According to DFT-PBEsol, orthorhombic Ni3 O4 Sr1 [Cmmm, orthorhombic] has a magnetic moment per atom of 0.21 Bohr magnetons per atom. According to vdW-DF-cx, monoclinic N2 Sc1 Y1 [C2, monoclinic] (remark: doubtful: it includes the strain energy of another functional's geometry) has a formation energy per atom of -2.23 eV atom⁻¹.